Computed values

- Pt [Fm-3m], cleavage through a sheet of Si on Pt sites in the (111) plane, 3.72 Si per nm² or 1 per 4 primitive cells of the plane, neutral cell, cut between atomic planes 2.27 Å apart: RPBE on rescaled r2SCAN geometries (remark: the same calculation in r2SCAN missed its lab check) segregation energy per Si atom from the bulk to the relaxed fracture surface (negative for an embrittler) -0.56 eV, change in relaxed work of separation ΔW_sep/W_sep,0 relative to the pure crystal -12.6 %
- Rh [#225], cleavage through a sheet of Si on Rh sites in the (111) plane, silicon sheet concentration 4.0/nm², equivalent to 1 in every 4 primitive planar cells, neutral supercell, split at an interlayer distance of 2.19 Å: r2SCAN+rVV10 on r2SCAN geometries (remark: the same calculation in r2SCAN missed its lab check) segregation energy per Si atom from the bulk to the relaxed fracture surface (negative for an embrittler) -0.51 eV, change in relaxed work of separation ΔW_sep/W_sep,0 relative to the pure crystal -6.2 %
- Al [#225], cleavage through a sheet of Si on Al sites in the (111) plane, silicon sheet concentration 3.63/nm², equivalent to 1 in every 4 primitive planar cells, neutral supercell, split at an interlayer distance of 2.30 Å: r²SCAN (remark: this method missed its lab check) segregation energy per Si atom from the bulk to the relaxed fracture surface (negative for an embrittler) -0.17 eV, change in relaxed work of separation ΔW_sep/W_sep,0 relative to the pure crystal -5.1 %
- Co [P63/mmc], cleavage through a sheet of Si on Co sites in the (0001) plane, 4.78 Si per nm² or 1 per 4 primitive cells of the plane, neutral cell, cut between atomic planes 1.98 Å apart: GGA-PBEsol (remark: this method missed its lab check) segregation energy per Si atom from the bulk to the relaxed fracture surface (negative for an embrittler) -0.49 eV, change in relaxed work of separation ΔW_sep/W_sep,0 relative to the pure crystal -7.5 %
- Ru [P63/mmc], cleavage through a sheet of Si on Ru sites in the (0001) plane, 3.95 Si per nm² or 1 per 4 primitive cells of the plane, neutral cell, cut between atomic planes 2.13 Å apart: RPBE on rescaled r2SCAN geometries (remark: the same calculation in r2SCAN missed its lab check; may be of another magnetic state) segregation energy per Si atom from the bulk to the relaxed fracture surface (negative for an embrittler) -0.91 eV, change in relaxed work of separation ΔW_sep/W_sep,0 relative to the pure crystal -11.6 %